crystal  space group  theory  result
C12H12N2O2S2  P-1  r2SCAN+rVV10 shifted to the HSE06 gap  direct absorption edge (α = 1 μm⁻¹) 4.13 eV; computed offset of the absorption onset above the band gap 0.00 eV; direct absorption edge (α = 10 μm⁻¹) 4.13 eV; absorption coefficient at 589 nm from direct transitions 0.00 per μm; ideal solar cell efficiency for a 0.5 μm thick absorber with direct absorption only 0.0 %
HfZrTiNi$_{3}$PdAs$_{4}$  Pm, No. 6  DFT (r2SCAN)  shortest Ni–As bond length 2.34 Å; shortest Pd–As bond length 2.51 Å; shortest Ti–As bond length 2.51 Å; shortest Hf–As bond length 2.72 Å; shortest Zr–As bond length 2.76 Å
SnTaS$_{3}$  Pnma, No. 62  r2SCAN+rVV10  DOS(E$_{F}$) (with SOC) 0.38 per eV per atom
Ti$_{3}$Mn$_{2}$Au  P4/mmm, No. 123  DFT (r2SCAN)  elastic modulus c$_{11}$ 130 GPa; elastic modulus c$_{12}$ 50.4 GPa; elastic modulus c$_{13}$ 74.3 GPa; elastic modulus c$_{33}$ 127 GPa; elastic modulus c$_{44}$ 66.3 GPa; elastic modulus c$_{66}$ 48.3 GPa